First-principles data

Boltzmann equation in r²SCAN gives byströmite (magnesium antimonate) a proportion of κ$_L$ due to wave-like phonon tunnelling at 300 K (Boltzmann equation, r2SCAN) of 1.03 %, a κ$_{ph}$ anisotropy ratio (max/min, 300 K, r2SCAN-BTE) of 1.20, a lowest principal lattice thermal conductivity at 300 K from the phonon Boltzmann equation with r2SCAN force constants of 27.52 W/mK, an average phonon linewidth-to-frequency ratio at 300 K from the Boltzmann transport equation with r2SCAN of 0.71 % and an average lattice thermal conductivity at 300 K (r2SCAN) of 29.33 W/mK.
HSE06 predicts that orthorhombic lithium carbide (space group Immm) has a calculated smallest valence-to-conduction band separation at the same k-point of 4.68 eV.
r2SCAN gives La6MoO12 (space group R-3) a compression modulus of 130 GPa.
r2SCAN gives A15 Ti$_3$Au an E$_{form}$ of -0.39 eV/atom.
r2SCAN gives Pr2PdSi3 (space group P6/mmm) a V/N of 21.4 A^3/atom.
isotropic Eliashberg theory in r²SCAN gives tetragonal ZrCu$_4$Si$_2$ (space group P4$_2$/mnm) an isotropic Eliashberg T$_c$ of 0.0 K.
evGW0 from r²SCAN gives trigonal AlGeO$_3$ (space group P$\bar{3}$1m) a smallest direct gap from eigenvalue self-consistent GW0 of 6.49 eV.
r2SCAN gives tetragonal FeZn (space group P4/mmm) a theoretical density of 8.04 g cm⁻³, a formation energy with respect to competing phases of 10 meV/atom, an energy of cohesion of 3.08 eV/atom and a DOS at the Fermi level of 0.40 per eV per atom.
Boltzmann equation in r²SCAN+U gives triclinic MgV$_4$O$_{10}$ (space group P$\bar{1}$) a relative contribution of phonon coherences to the lattice thermal conductivity at 300 K (BTE, r2SCAN+U) of 5.00 % and an average frequency-normalised phonon broadening at 300 K at the r2SCAN+U level of 1.8 %.
r2SCAN predicts that tetragonal Ag$_2$BeSiTe$_4$ (space group I$\bar{4}$) has a modulus of rigidity of 20 GPa and a Young's modulus (Y) of 53 GPa.
r2SCAN predicts that monoclinic Ag$_5$Al$_2$ (space group C2/c) has a modulus of rigidity of 32 GPa and a Young's modulus (Y) of 88 GPa.
HSE06 gives calcite-type gallium borate (space group R$\bar{3}$c) a calculated smallest valence-to-conduction band separation at the same k-point of 6.24 eV, a calculated band-gap energy (incl. SOC) of 6.24 eV, a theoretical density of 4.98 g cm⁻³ and a formation energy with respect to competing phases of -8 meV/atom.
r²SCAN, Reuss's bound at 300 K gives CuAu-type copper indium sulfide a bulk modulus (Reuss bound) at 300 K calculated with r²SCAN of 71.2 GPa. When CuInS2 (chalcopyrite, I-42d) is measured, the bulk modulus is 71.1 GPa.
r2SCAN predicts that rhombohedral KMn$_4$Se$_8$ (space group R$\bar{3}$m) (remark: the magnetic order is undecided) has a largest atom-resolved magnetic moment of 3.69 Bohr magnetons, a saturation magnetization of 0.41 T, a magnitude of the spin polarization at the Fermi level of 100 % and a min(E$_{non}$-FM) − E$_{FM}$ of 1 meV per magnetic atom.
r²SCAN+rVV10 gives cubic Ca$_6$TiO$_8$ (space group Fm$\bar{3}$m) a compression modulus of 118 GPa.
r2SCAN gives FeCo5Ga4 (space group R-3m) a modulus of rigidity of 96 GPa and a Young's modulus (Y) of 245 GPa.